Simulation summary

- La3IrPt2Ga3 (space group P-62m): r2SCAN meta-GGA elastic shear modulus 34.8 GPa, Young's modulus of elasticity 93.2 GPa, Poisson's ratio ν 0.34, ρ_calc 10.4 g cm⁻³, bulk modulus of elasticity 93.5 GPa, universal anisotropy index (5G_V/GR + KV/KR − 6) 0.33
- Rh4Sn3Sr2Y (space group P-4m2, no. 115): r2SCAN meta-GGA intensity reflection coefficient at 450 nm 49 %, intensity reflection coefficient at 550 nm 51 %, intensity reflection coefficient at 633 nm 48 %, intensity reflection coefficient at 650 nm 48 %
- La3NpRb3Se8 (space group R-3m, no. 166): r²SCAN+rVV10 maximum sphere-projected spin moment 3.07 μB
- KBi2SbO6 (space group R3): r²SCAN shifted to the HSE06 gap direct absorption edge (α = 1 μm⁻¹) 4.03 eV, calculated energy difference ΔE (absorption onset minus band gap) 0.22 eV, direct absorption edge (α = 10 μm⁻¹) 4.05 eV, direct contribution to the absorption coefficient at 589 nm 0.00 per μm, ideal solar cell efficiency for a 0.5 μm thick absorber with direct absorption only 0.0 %